rev-vdW-DF2 predicts that PbGe3STeSe2 (Pm, #6) has a calculated density of 6.070 g/cc, an average nearest-neighbor distance ⟨d_NN⟩ of 2.590 Å, a length of lattice vector a of 4.404 Å, a b lattice parameter of 4.036 Å, a lattice parameter c of 11.43 Å and a cell angle beta (conventional cell) of 90.19 deg.